DFT results

formula & case & functional & nearest-neighbor distance averaged over all atoms [angstrom] & thickness between the outermost atoms [angstrom] & substituent–host NN distance in the slab [angstrom] \\
\hline
Ti3GaAl2 & (100) film, about 8 Å thick ({112} on the underlying tetragonal axes), with Sn for the outermost Al & PBEsol & 2.750 & 7.642 & 2.827 \\